formula, space group, case, functional, result
K2Pb2S3, C2/m, -, HSE06, theoretical smallest direct gap 2.030 eV
CuCdZnO3, P-3m1, -, r2SCAN, lowest optical phonon at the zone centre (negative if imaginary) -439.6 cm⁻¹
Hf4CB3, P4/mmm, -, PBEsol, density of states within about 0.2 eV of the Fermi level 0.409 states/eV per atom; shear modulus (Hill average) 114.2 GPa; Young's modulus (Hill average) 286.2 GPa; elastic constant C11 334.1 GPa; elastic constant C12 171.2 GPa; elastic constant C13 70.30 GPa
Hf2ZrSSe5, Cm, +2% (001) biaxial strain, rVV10, "energy relative to the unstrained cell 7.977 meV/atom; mean in-plane stress, positive in tension 2.437 GPa"